DFT results

compound	space group	system	functional	remark	result
a-GaZnO (Ga:Zn = 1:5)	-	O atom (bonded to 1 Ga and 3 Zn; 3.61 Å from the defect) at an O vacancy holding two H (charge +2; as one H on metal and a hydroxyl; the missing O was bonded to 1 Ga and 3 Zn; nearest metals Ga at 1.7 Å, Zn at 2.1 Å, Zn at 2.1 Å, Zn at 2.3 Å and Zn at 3.4 Å)	r²SCAN	such values missed their lab check; a learned potential made the glass	quadrupole coupling C_Q of ¹⁷O 1.65 MHz; field-gradient asymmetry η 0.54
Zr dissolved interstitially in a-SiCN:H with 39% H	-	charge +2 e, most stable site in each amorphous cell, cell-averaged	r²SCAN	the glass is a bond-switching model	Bader charge of Zr 2.28 e; net spin moment 0.0 μB
wurtzite GaN	P63mc	Be on Ga's site next to a vacancy of N, charge 0, C3v symmetry, local vibrational mode: the 2nd highest of 3, 2-fold degenerate, in a phonon gap	RPBE at r2SCAN's lattice	its lab check passed, but had no case like this	harmonic wavenumber 444 cm-1
shorted metal-ferroelectric-metal structure of Pca2_1 Hf0.5Zr0.5O2(001) with W(110) as top and bottom electrodes	-	8 cation layers thick, ordered alloy, bcc W strained to match the film, abrupt single-domain model, polarization referenced to cubic fluorite, top interface with all outermost cations replaced by Sc and 1/2 O removed per outermost cation, polarization pointing toward that interface	r2SCAN+rVV10	not checked against measurements; the film became distorted at an interface	shift of the top interface's electron barrier from the stoichiometric interface's -1.25 eV